DFT results

YNiRh2Ga4 (R-3m) by r²SCAN -> ε″ (interband, 0.5 eV) 60, ε″ (interband, 0.75 eV) 59, ε″ (interband, 1 eV) 35, ε″ (interband, 1.25 eV) 26, ε″ (interband, 1.5 eV) 17, ε″ (interband, 2 eV) 14
TaNb$_5$Ru$_6$ (Cmmm) by r²SCAN -> ε″ (interband, 0.5 eV) 41, ε″ (interband, 0.75 eV) 68, ε″ (interband, 1 eV) 43, ε″ (interband, 1.25 eV) 31, ε″ (interband, 1.5 eV) 28, ε″ (interband, 2 eV) 26